DFT results

Hf3SnO7 (space group P21/c) by r2SCAN => crystal density 9.11 g/cm^3, energy relative to competing phases 19 meV atom⁻¹, crystal binding energy relative to isolated atoms 7.19 eV per atom
CoRuAlSi (space group P4/nmm) by r2SCAN (remark: the magnetic order is undecided) => energy gain of the FM state over the most stable alternative spin configuration 2 meV per magnetic atom
Zr3Ir3GaSi2 (space group P-62m), (10-10) surface by PBEsol => surface energy γ 2.49 J m-2
Sr12Ca4BiAs3Te10 (space group R3m) by r²SCAN+rVV10 => B_0 37 GPa
RbW2O6 (space group Cmmm) by HSE06 => mean atomic volume 14.8 A^3/atom
La2CoHfO6 (space group P21/c), neutral v_O center by r²SCAN+U+rVV10 => net moment change per monovacancy (ΔM_vac) 0.00 Bohr magnetons
Zr4Co7Sn4 (space group P-43m) by r2SCAN => crystal density 8.61 g/cm^3, energy relative to competing phases 19 meV atom⁻¹, crystal binding energy relative to isolated atoms 4.98 eV per atom, N(E_F) 0.39 per eV per atom
SrCaPI (space group R3m) by HSE06+D3 => mean atomic volume 30.2 A^3/atom